* gas-phase dissociation Hf(NMe2)3(OiPr) → Hf(NMe2)2(OiPr) + NMe2: ωB97M-V//ωB97X-D3(BJ) (remark: not checked against measurements) bond dissociation energy (BDE) at 0 K 4.11 eV
* gas-phase dissociation SiH3(CH2Ph) → SiH2(CH2Ph) + H: CCSD(T)//ωB97X-D3(BJ) (remark: not checked against measurements) bond dissociation energy (BDE) at 0 K 3.92 eV
* vapor-phase elimination of atomic F from InF2(OH) to give InF(OH): ωB97M-V//ωB97X-D3(BJ) (remark: not checked against measurements) bond dissociation energy (BDE) at 0 K 4.46 eV
* gas-phase dissociation Si(OMe)3(OCH2CF3) → Si(OMe)2(OCH2CF3) + OCH3: PBE0-D3(BJ)//ωB97X-D3(BJ) (remark: not checked against measurements) bond dissociation energy (BDE) at 0 K 5.04 eV